| formula | symmetry | case | functional | remark | result | experiment |
|---|---|---|---|---|---|---|
| A15 V3Al | - | ferromagnetic | r²SCAN+rVV10 | - | magnetic moment 0.5 μB per atom | - |
| CaRuO2Se | P4/mmm | pressurized to 15 GPa | PBE | - | ΔV/V_0 -10.99 % | - |
| Ba2ScNbO6 | P4/mmm | - | PBEsol | - | mean atomic volume 14 Å³/atom | - |
| ordered NiGe0.25Si0.75 | P21 | pressurized to 2 GPa | r2SCAN | - | density of states N(E) averaged over approximately E_F ± 0.4 eV 0.267 states/eV per atom | - |
| AlBAs2 | P-6m2 | - | LDA | - | mean atomic volume 21 Å³/atom | - |
| indium monosulfide | - | ultrathin sheet, uniaxially strained by -2.4% along a shortest lattice vector | HSE06 | - | computed minimum vertical band gap 3.107 eV | - |
| CaCrO4 | I41/amd | +1.5% biaxial strain in the (001) plane, other dimensions held | revPBE | - | strain energy per atom 2.201 meV atom⁻¹; direction-averaged in-plane stress σ_ip (positive for tension) 1.525 GPa | - |
| Si3CGe2 | P3m1 | - | PBE | - | density of states N(E) averaged over approximately E_F ± 0.2 eV 0.116 states/eV per atom; Voigt–Reuss–Hill shear modulus 55.56 GPa; Young's modulus E in the Hill approximation 137.6 GPa; C11 145.6 GPa; C12 54.82 GPa; C13 41.14 GPa | - |
| ordered AlSb0.6As0.4 | I-4m2 | - | HSE06+D3(BJ) | - | computed minimum vertical band gap 1.800 eV | - |
| CdMn2ZnTe4 | Pm | - | MACE-MPA-0 (machine-learned potential) | - | formation energy from the elements -0.3 eV per atom | - |
| CeLaTe6 | - | ultrathin sheet, both in-plane lattice constants changed by +1% | PBEsol | - | workfunction 4.8 eV | - |
| ScTaNb2Mn2 | Imm2 | - | PBEsol | - | mean atomic volume 16 Å³/atom | - |
| InGaO3 | R32 | +2.4% biaxial strain in the (0001) plane, other dimensions held | GLLB-SC | - | computed E_gap 2.7 eV | unstrained InGaO3 (β-Ga2O3 type, C2/m): band gap 3.3 eV (approximate) |
| B1-molybdenum mononitride | - | - | r2SCAN | without LO-TO splitting | maximum zone-center phonon frequency (no LO-TO splitting) 107 cm⁻¹ | - |
| ordered CdSe0.5Te0.5 | C2/m | - | PBEsol | - | density of states N(E) averaged over approximately E_F ± 0.2 eV 0.240 states/eV per atom | - |
| ordered Sn0.5Si0.5C | P-3m1 | - | r2SCAN | - | computed minimum vertical band gap 1.332 eV | - |